ZrCl4 (P2/c); GW (G₀W₀@PBE); computed minimum vertical band gap: 5.954 eV
magnesium metatitanate (MgTiO3) (P4mm); r2SCAN+D3(BJ); cell parameter a: 3.685 Å; cell length c: 4.494 Å; calculated density: 3.271 g cm⁻³; mean nearest-neighbour distance: 1.875 Å; vs measured: MgTiO3 (R-3): density = 3.85 g/cm³
A15 V3Ga (Pm-3n); r2SCAN; density of electronic states g(E) within roughly 0.2 eV on either side of the Fermi level: 1.137 states/eV per atom; near-EF spin polarization: -43.75 %; largest local magnetic moment (spin contribution): 0.502 Bohr magnetons
AlNbO4 (Pbcn), +1.2% biaxial strain in the (001) plane; SevenNet-0 (machine-learned potential); E_strained − E_unstrained: 3.232 meV atom⁻¹; mean in-plane normal stress in the tension-positive convention: 4.105 GPa
Ba2ZrSnO6 (P4/mmm), -0.5% biaxial strain in the (001) plane; PBEsol; lowest optical phonon frequency at Γ (imaginary shown as negative): 89.15 cm⁻¹
S8 V1 W3 (Pmm2), uniaxially strained by +0.8% along [100]; PBE+D3(BJ); maximum distance from V to its first-shell neighbors: 2.361 Å; mean transverse strain ε_trans: -0.134 %
O3 Pb1 Ru1 (Pm-3m), lattice parameters set to BaRuO3 values; PBEsol (remark: doubtful); net magnetization: 0.29 μ_B/atom
Mg3 O5 Zn2 (C2/m), +0.8% biaxial strain parallel to (001); rigid-ion Morse (force field); V/N: 9.4 A^3/atom